| Formula | Symmetry | Case | Theory | Calculated VBM–CBM gap [eV] |
|---|---|---|---|---|
| V9MoW | Cm, no. 8 | under 3 GPa | SG4 | 0.00 |